First-principles data

| crystal | system | theory | remark | core-level W 4f7/2 binding energy (from the Fermi level, calibrated to one measured line) [eV] | core-level W 4f binding-energy shift (relative to the mean line inside the electrode) [eV] |
|---|---|---|---|---|---|
| m-HfO₂(010) between two W(110) contacts (5.6 extra O/nm²) | W atom (bonded to 1 O at 2.05 Å and 10 W at 2.64 to 3.14 Å; in the electrode's outer plane) in a stack | r2SCAN ΔSCF | atoms' shifts narrowly missed their lab check; one small model of the interface | 30.95 | -0.15 |